Simulation summary

1. reaction Ir(EtCp)(cod)* → Ir(cod)* + (EtCp)* on Ir(211) precovered with 7.7 CO per nm², 1.82 nm² cell, cod: 1,5-cyclooctadiene: harmonic transition-state theory on r2SCAN+rVV10//rev-vdW-DF2 (remark: the same calculation in rev-vdW-DF2 missed its lab check on clean surfaces' barriers; any barrier to entering the layer is left out; DFT didn't follow the whole path; may be too fast, as any rise to the separated fragments isn't counted) log10 of the probability of reaction per impinging gas molecule at 300 °C, provided the layer does not block it 0.0